Calculated properties

orthorhombic BaSr<sub>5</sub>Si<sub>2</sub>O<sub>10</sub> in Fmm2, -3.6% (001) biaxial strain, out-of-plane dimension fixed by GW (G0W0@r2SCAN) => calculated smallest direct gap 5.869 eV
Co2Si in Fm-3m by DFT-PBEsol => lowest optical phonon at the zone centre (negative if imaginary) 244.4 cm⁻¹
monoclinic zirconium aluminum silicide Zr<sub>2</sub>AlSi<sub>2</sub> in C2/c by DFT-PBEsol => density of states within about 0.2 eV of the Fermi level 0.456 states/eV per atom, shear modulus (Hill average) 80.97 GPa, Young's modulus (Hill average) 204.0 GPa, Poisson's ratio (Hill average) 0.260, longitudinal speed of sound in a polycrystal 6.870 km/s, transverse speed of sound in a polycrystal 3.915 km/s
orthorhombic intermetallic CoNi<sub>5</sub> in Cmmm, lattice fixed to that of CoCu<sub>5</sub> by r2SCAN+rVV10 => density of states within about 0.2 eV of the Fermi level 1.095 states/eV per atom, spin polarisation near the Fermi level -73.13 %, largest spin moment on one atom 2.122 μB